| compound | case | method | remark | result |
|---|---|---|---|---|
| Ru(0001) with 1 ML of H in fcc sites | surface Ru atom (bonded to 2 H and 9 Ru; level with the adsorbate-free surface's top heavy atom; one of 3 alike) beside reacted ZrCp(NMe2)3 (turned into C11H24N3Zr (with H from the slab, with no bond to the surface)), adsorbed at an areal density of 0.99/nm² | RPBE ΔSCF on r²SCAN+rVV10 geometries | its lab check passed, but had no case like this; other products may be lower | Ru 3d5/2 XPS peak position on a Fermi-referenced binding-energy scale calibrated with one measured line 279.73 eV; XPS chemical shift of Ru 3d5/2 from the substrate component -0.27 eV |
| amorphous InGaZnO$_{4}$ with a low mass density of 5.53 g cm⁻³ | O atom (bonded to 4 In; 3.02 Å from the defect) at an O vacancy holding two H (charge +2; as one H on metal and a hydroxyl; the missing O was bonded to 2 In, 1 Ga and 1 Zn; nearest metals Ga at 1.7 Å, Zn at 2.0 Å, In at 2.6 Å, In at 2.9 Å and Ga at 3.1 Å) | DFT-r2SCAN | such values missed their lab check; a learned potential made the glass | ¹⁷O quadrupole coupling constant (C_Q) 2.96 MHz; EFG asymmetry parameter η 0.41 |